DFT results

Compound	Symmetry	Method	Result
YPtGe	Amm2	r²SCAN	magnetic moment 0.00 μ_B/atom
Ba2LaIrO6	C2/m	HSE06	computed band gap Eg 1.30 eV
ABW-type CsFeSiO4	-	r²SCAN	cell volume per atom 17.3 Å^3/atom
Li4Mg2AlSi	R-3m	HSE06	magnetic moment 0.00 μ_B/atom
ordered Ac2Te2.5S0.5	P21/m	HSE06	computed smallest valence-to-conduction band separation at the same k-point 1.09 eV
Li3AlCrN4	I-4	r²SCAN	computed band gap Eg 1.84 eV
CdCN2	R-3m	r²SCAN	magnetic moment 0.00 μ_B/atom
CoFe4VO8	C2/m	r²SCAN	computed band gap Eg 0.00 eV
Cs2KNiF6	Fm-3m	r²SCAN	formation energy -2.69 eV atom⁻¹
Ca4Ag3Ge	Pmn21	r²SCAN	cell volume per atom 26.2 Å^3/atom
NaCu3CrS4	P-43m	r²SCAN	cell volume per atom 19.4 Å^3/atom
KBaBiHfO6	F-43m	HSE06	computed band gap Eg 2.98 eV